Task: estimate the r2SCAN+rVV10 result for Ni as a dilute alloying solute in orthorhombic Y5In2Bi2 (Cmce, No. 64) (remark: it replaces In; with a chemical potential of -1.31 eV for the replaced atom).
Answer: heat of solution ΔH_sol from the pure element -0.18 eV

Q: What does r2SCAN with HSE06 band edges give for La-site Ce in perovskite LaTmO3 (growth conditions most conducive to defect formation)?
A: The defect formation energy at mid-gap is 0.17 eV.

Task: estimate the r2SCAN with HSE06 band edges result for P-site C in orthorhombic cadmium diphosphide (at (0.01, 0.73, 0.15), Wyckoff 4a).
Answer: E(1+/0) - E_VBM 0.47 eV, E_CBM - E(1+/0) 1.64 eV, E(0/1-) - E_VBM 0.57 eV and E_CBM - E(0/1-) 1.54 eV

Q: What does r2SCAN+rVV10 give for rock-salt scandium antimonide(111) (terminated by a half-occupied layer of Sc, with Sb beneath)?
A: The mean tensile surface stress (τ11 + τ22)/2 is -0.9 N/m.